Compound & Case & Theory & Remark & Result \\
\hline
OH/H-terminated GaAs(110) (one OH on each surface Ga, one H on each surface As) & band of the Si-O stretch of O bonded to Ga and Si (mixed with the Ga-O stretch of O bonded to Ga and Si; one mode per cell) at the reacting site after the step O-H* + SiMe3(NMe2) → O-SiMe3* + HNMe2, A$_{cell}$ = 1.4 nm² & r2SCAN+rVV10 & the product may have lower forms & vibrational frequency in the harmonic approximation 956 cm^-1; harmonic wavenumber ν̃ of the deuterated analogue (D instead of H) 946 cm^-1 \\
bare Au(111) & ordered monolayer of the phosphonic acid C11H25O3P (R-PO(OH)2 → RPO3H* + ½ H2, R = undecyl), 4.58 molecules per nm², 1 per cell & optB88-vdW on rev-vdW-DF2 geometries & this kind of calculation missed its lab check; such changes were mostly too negative; noisy by about 0.05 eV; without the herringbone reconstruction & work function shift relative to the uncoated surface -1.08 eV \\